Computed values

| crystal | case | method | remark | out-of-plane polarisation at the film centre normalised to the bulk value [%] |
|---|---|---|---|---|
| parallel-plate capacitor of wurtzite-type ZnO(0001) with both Ag(111) plates grounded | monodomain ferroelectric 8 cation layers thick, fcc Ag constrained to its in-plane lattice, abrupt interfaces | r2SCAN+rVV10 | not checked against measurements; a band edge is near the Fermi level in r2SCAN+rVV10, so carriers may spill into the film | 99 |
| a shorted capacitor of polar (Pca21) Hf0.5Zr0.5O2 (001) between W(110) electrodes | 8 cation planes thick, ordered alloy, bcc W strained to fit the film, abrupt single-domain model, polarization counted from cubic fluorite, with Mo in place of the metal of the electrode's first plane at its top interface, polarized away from the top interface | r2SCAN+rVV10 | not checked against measurements | 106 |
| Ru/o-Hf0.5Zr0.5O2/Ru stack in short circuit ((111)-oriented Pca2_1 film, (0001)-oriented metal) | 6 cation planes thick, ordered alloy, hcp Ru strained to fit the film, single domain, polarization counted from cubic fluorite, with Ga in place of all the outermost cations and 1/2 O removed for each outermost cation at its top interface, polarized toward the top interface | r2SCAN+rVV10 | not checked against measurements; an interface reacted | 124 |
| short-circuited TiN(111)/Al0.67Sc0.33N(0001)/TiN(111) capacitor with a wurtzite film and Ti-terminated electrodes | 8 cation planes thick, ordered alloy with zigzag chains of the rarer cation, rock-salt TiN strained to fit the film, abrupt single-domain model, with 1/3 N removed and 1/3 O added for each outermost cation at its top interface, polarized away from the top interface | r2SCAN+rVV10 | not checked against measurements; the electrode is strained by up to 5.6% | 107 |
| W/o-ZrO2/W stack in short circuit ((001)-oriented Pca2_1 film, (110)-oriented metal) | 8 cation planes thick, bcc W strained to fit the film, abrupt single-domain model, polarization counted from cubic fluorite, with 1/2 H added for each outermost cation at its top interface, polarized away from the top interface | r2SCAN+rVV10 | not checked against measurements | 106 |